{"compound": "ZrV2SnSe8", "space_group": "P2/m", "system": "Ta substituting for V (site 1 of 2), 1 in 4", "method": "rVV10", "electronic DOS in a window of about ±0.4 eV centered on the Fermi energy [states/eV per atom]": 0.529, "DOS spin polarization near EF [%]": 49.99, "total spin moment per cell [μ_B]": 3.623, "highest spin magnetic moment among all atomic sites [μ_B]": 1.640}
{"compound": "In2Bi2S2SeTe3", "space_group": "Imm2", "method": "HSE06", "electronic DOS in a window of about ±0.4 eV centered on the Fermi energy [states/eV per atom]": 0.310}
{"compound": "diiron silicide (Fe2Si)", "space_group": "P-3m1, #164", "system": "Sb-for-Si substitution, 25% Sb", "method": "HISS", "electronic DOS in a window of about ±0.4 eV centered on the Fermi energy [states/eV per atom]": 0.320, "DOS spin polarization near EF [%]": -30.39, "total spin moment per cell [μ_B]": 19.9, "highest spin magnetic moment among all atomic sites [μ_B]": 3.166}
{"compound": "Pd3Ti2Te8Se2", "space_group": "P3m1, #156", "system": "Nb-for-Ti substitution (next to 3 Se and 3 Te), 1 in 6", "method": "r2SCAN+D3(BJ)", "electronic DOS in a window of about ±0.4 eV centered on the Fermi energy [states/eV per atom]": 0.569}
{"compound": "SnWNbS6", "system": "Se-for-S substitution (next to 2 Nb and 1 W) in a sheet, 1 in 30", "method": "r2SCAN", "electronic DOS in a window of about ±0.4 eV centered on the Fermi energy [states/eV per atom]": 0.286}
{"compound": "Ga3Co4Cr", "space_group": "P4/mmm, #123", "system": "Sn-for-Ga substitution (14-fold site), 16.7% Sn", "method": "v2-sregTM", "electronic DOS in a window of about ±0.4 eV centered on the Fermi energy [states/eV per atom]": 0.522, "total spin moment per cell [μ_B]": 8.708, "highest spin magnetic moment among all atomic sites [μ_B]": 1.670}
{"compound": "TaSn2TiSe8", "space_group": "C2/m, #12", "method": "optB88-vdW", "electronic DOS in a window of about ±0.4 eV centered on the Fermi energy [states/eV per atom]": 0.344}
{"compound": "Ag4Sr", "space_group": "I4/mmm, #139", "system": "neutral Ag vacancy defect (8-fold site), 25-atom cell", "method": "HISS", "electronic DOS in a window of about ±0.4 eV centered on the Fermi energy [states/eV per atom]": 0.292}
{"compound": "Al3RhLa3Ge2", "space_group": "P31m, #157", "system": "neutral La vacancy defect, 27-atom cell", "method": "LDA", "electronic DOS in a window of about ±0.4 eV centered on the Fermi energy [states/eV per atom]": 0.472}
{"compound": "ScCaS2", "space_group": "R-3m, #166", "system": "neutral interstitial N atom, 28-atom cell", "method": "AM05", "electronic DOS in a window of about ±0.4 eV centered on the Fermi energy [states/eV per atom]": 0.340}
{"compound": "Fe2CaSiP", "space_group": "I4mm, #107", "system": "neutral Si-on-Fe antisite, 25-atom cell", "method": "r2SCAN", "electronic DOS in a window of about ±0.4 eV centered on the Fermi energy [states/eV per atom]": 0.653}
{"compound": "SnInNi6", "space_group": "P4/mmm, #123", "method": "PBEsol", "electronic DOS in a window of about ±0.4 eV centered on the Fermi energy [states/eV per atom]": 1.087, "DOS spin polarization near EF [%]": -15.08, "highest spin magnetic moment among all atomic sites [μ_B]": 0.156}
{"compound": "K3ScTa2O9", "space_group": "P-3m1", "system": "W substituting for Ta, 25% W", "method": "r2SCAN+D3(BJ)-ATM", "electronic DOS in a window of about ±0.4 eV centered on the Fermi energy [states/eV per atom]": 0.471}
{"compound": "HfZr15S8", "space_group": "P3m1", "method": "r2SCAN-L", "electronic DOS in a window of about ±0.4 eV centered on the Fermi energy [states/eV per atom]": 0.517}
{"compound": "In2RuMg", "space_group": "Cmcm, #63", "system": "Os-for-Ru substitution, 1 in 6", "method": "r2SCAN+rVV10", "electronic DOS in a window of about ±0.4 eV centered on the Fermi energy [states/eV per atom]": 0.380}
{"compound": "AlTa2C MAX phase", "space_group": "P63/mmc, #194", "system": "Mn-for-Ta substitution, 1 in 16", "method": "r2SCAN", "electronic DOS in a window of about ±0.4 eV centered on the Fermi energy [states/eV per atom]": 0.303, "DOS spin polarization near EF [%]": 6.74, "total spin moment per cell [μ_B]": 3.497, "highest spin magnetic moment among all atomic sites [μ_B]": 3.305}
{"compound": "ZrNbRuC", "space_group": "P-6m2", "method": "MS1", "electronic DOS in a window of about ±0.4 eV centered on the Fermi energy [states/eV per atom]": 0.606}
{"compound": "Ag3Pd12Ge", "space_group": "P4/mmm, #123", "method": "PBEsol", "electronic DOS in a window of about ±0.4 eV centered on the Fermi energy [states/eV per atom]": 0.910}
{"compound": "Co6Nb6Ta", "space_group": "R-3m, #166", "method": "MS-PBEl", "electronic DOS in a window of about ±0.4 eV centered on the Fermi energy [states/eV per atom]": 0.968}
{"compound": "SnFe5", "space_group": "P-3m1, #164", "system": "neutral Sn-on-Fe antisite (next to 8 Fe and 3 Sn), 36-atom cell", "method": "PBEsol", "electronic DOS in a window of about ±0.4 eV centered on the Fermi energy [states/eV per atom]": 0.770, "DOS spin polarization near EF [%]": -21.60, "highest spin magnetic moment among all atomic sites [μ_B]": 2.499}
{"compound": "AlTi2", "space_group": "P-62m, #189", "method": "AM05", "electronic DOS in a window of about ±0.4 eV centered on the Fermi energy [states/eV per atom]": 0.864}
{"compound": "TaTi2ZrN4", "space_group": "P2/m, #10", "system": "vanadium-for-Ta substitution, 1 in 4", "method": "r2SCAN", "electronic DOS in a window of about ±0.4 eV centered on the Fermi energy [states/eV per atom]": 0.396, "DOS spin polarization near EF [%]": 0.38, "highest spin magnetic moment among all atomic sites [μ_B]": 1.766}
{"compound": "Nb3Te", "space_group": "Pm-3n", "system": "B substituting for Te, 1 in 8", "method": "HSE06", "electronic DOS in a window of about ±0.4 eV centered on the Fermi energy [states/eV per atom]": 0.362}
{"compound": "MoTa3AsP3", "space_group": "Amm2, #38", "method": "PBEsol", "electronic DOS in a window of about ±0.4 eV centered on the Fermi energy [states/eV per atom]": 0.324, "polycrystalline shear modulus in the Voigt-Reuss-Hill approximation [GPa]": 129.9, "polycrystalline Young's modulus (Hill) [GPa]": 323.4, "isotropic Poisson ratio (VRH)": 0.245}